Calculations on Cu2SbPS6 [Cm] with GGA-PBEsol (remark: doubtful: the gap is so narrow that the bands may be inverted) yield a hole mass (harmonic mean over directions) of 1.728 m_e.

Calculations on SnBi4S7 [Cm] with GGA-PBEsol yield a hole mass (harmonic mean over directions) of 0.371 m_e.